Computed values

| Formula | Space group | Case | Method | Remark | Result |
|---|---|---|---|---|---|
| TiN | #225 | H_i, P_H2 = 1 bar, solid solution only, compounds not considered | PBEsol on rescaled r2SCAN geometries | not checked against measurements | log10 of the solubility in H atoms per host atom (100 °C) -34.5; log10 of the solubility in H atoms per host atom (400 °C) -20.7; log10 of the solubility in H atoms per host atom (800 °C) -14.2 |
| Nb2N | #162 | H_i, P_H2 = 1 bar, solid solution only, compounds not considered | r2SCAN+rVV10 on rescaled r2SCAN geometries | not checked against measurements | log10 of the solubility in H atoms per host atom (100 °C) -2.1; log10 of the solubility in H atoms per host atom (400 °C) -2.9; log10 of the solubility in H atoms per host atom (800 °C) -3.2 |
| AlTa2C | #194 | H_i, P_H2 = 1 bar, solid solution only, compounds not considered | PBEsol on rescaled r2SCAN geometries | not checked against measurements | log10 of the solubility in H atoms per host atom (100 °C) -5.9; log10 of the solubility in H atoms per host atom (400 °C) -4.9; log10 of the solubility in H atoms per host atom (800 °C) -4.3 |
| Co | #194 | H_i, ferromagnetic, p(H2) = 1 bar, assuming no compound formation | PBEsol on rescaled RPBE geometries | - | log10 of the solubility in H atoms per host atom (400 °C) -2.3; log10 of the solubility in H atoms per host atom (800 °C) -2.7 |
| TaB2 | #191 | H_i, P_H2 = 1 bar, solid solution only, compounds not considered | r2SCAN | not checked against measurements; the real crystal is probably full of vacancies, unlike this ideal one | log10 of the solubility in H atoms per host atom (100 °C) -40.3; log10 of the solubility in H atoms per host atom (400 °C) -23.9; log10 of the solubility in H atoms per host atom (800 °C) -16.3 |
| Hf | #194 | H_i, P_H2 = 1 bar, solid solution only, compounds not considered | RPBE on rescaled r2SCAN geometries | beyond the dilute limit, so only a formal value | log10 of the solubility in H atoms per host atom (100 °C) -0.9; log10 of the solubility in H atoms per host atom (400 °C) -1.9 |
| Ir | Fm-3m | interstitial H, under 1 bar of H2, if no compound forms | r2SCAN | - | log10 of the solubility in H atoms per host atom (100 °C) -16.3; log10 of the solubility in H atoms per host atom (400 °C) -10.2; log10 of the solubility in H atoms per host atom (800 °C) -7.4 |
| IrO2 | #136 | H_i, P_H2 = 1 bar, solid solution only, compounds not considered | r2SCAN | not checked against measurements | log10 of the solubility in H atoms per host atom (100 °C) -5.6; log10 of the solubility in H atoms per host atom (400 °C) -4.7; log10 of the solubility in H atoms per host atom (800 °C) -4.3 |